LiMgPdPb (space group F-43m) by PBEsol → lowest optical-branch frequency at the BZ center (negative for an imaginary mode) 109.6 cm-1
ordered MnHgS₁.₅Te₀.₅ (space group Pmmm) by SevenNet-l3i5 (machine-learned potential) (remark: not the ground state) → lowest optical-branch frequency at the BZ center (negative for an imaginary mode) -131.4 cm-1
C₁₈H₁₀Cl₂ (space group P1̄), pressurized to 2 GPa by HSE06+D3(BJ) → lowest optical-branch frequency at the BZ center (negative for an imaginary mode) 30.19 cm-1
Ta₅Mn₂ (space group C2/m) by MACE-MPA-0 (machine-learned potential) → lowest optical-branch frequency at the BZ center (negative for an imaginary mode) 89.42 cm-1